formula	symmetry	system	functional	effective volume of one added silver atom [Å3]	net spin moment change of the simulation cell after inserting one silver atom [μ_B]
In2(CN2)3	P63/mcm	Ag(i)	r²SCAN	10.7	0.00
PbHg6Al8Te20	I-4	interstitial Ag	r²SCAN	28.2	0.99